Computed values

Compound, System, Method, Remark, Energy of the transition state relative to the gas-phase reactant [eV]
the reaction N2H4* → 2 NH2* on Ir(111) precovered with 1.9 (Cp) per nm², 1.61 nm² cell, r2SCAN+rVV10//rev-vdW-DF2, the same calculation in rev-vdW-DF2 missed its lab check on clean surfaces' barriers; the layer has a lower arrangement that the search missed; any barrier to entering the layer is left out, -1.18
(CH₃)₂NNH₂* → CH₃N(CH₂)NH₂* + H* on ethylbenzene-precovered Mo(110) (1.7 molecules/nm²), "1.75 nm² cell, PhEt: ethylbenzene", rev-vdW-DF2, this method missed its lab check on clean surfaces' barriers; the search may have missed a lower arrangement of the layer; any barrier to entering the layer is left out, -0.96
reaction Rh(CH2CHCHCH2)(Cp)* → Rh(CH2CHCHCH)(Cp)* + H* on Rh(100), -, RPBE//rev-vdW-DF2, it probably has a faster way to split, -0.63
the reaction Ru(dmpd)2* → Ru(dmpd)* + dmpd* on Ru(0001) precovered with 1.3 dmpd per nm², "1.59 nm² cell, dmpd: 2,4-dimethylpentadienyl", RPBE//rev-vdW-DF2, any barrier to entering the layer is left out; the saddle is mainly another motion than the bond's breaking, 3.17